Calculated properties

crystal & space group & functional & calculated energy band gap [eV] \\
\hline
Ti$_{2}$ON$_{2}$ & P1, #1 & HSE06 & 2.0 \\
tellurohauchecornite (Ni$_{9}$BiTeS$_{8}$) & - & HSE06 & 0.0 \\
sodium iron chloride Na$_{2}$Fe$_{2}$Cl$_{7}$ & P2$_{1}$, #4 & HSE06 & 1.8 \\
ordered Cs$_{0.5}$Li$_{0.5}$Cl & P4/nmm, #129 & HSE06 & 6.6 \\
gallium niobium oxide GaNb$_{3}$O$_{9}$ & Pmc2$_{1}$, #26 & GW (G0W0@r2SCAN) & 4.3 \\
silver chromium oxide Ag$_{2}$Cr$_{2}$O$_{7}$ & P$\bar{1}$, #2 & r²SCAN & 1.5 \\
lanthanum palladium nitride La$_{2}$PdN$_{2}$ & I4/mmm, #139 & HSE06 & 0.7 \\
VOF & Ama2, #40 & r2SCAN+U & 0.7 \\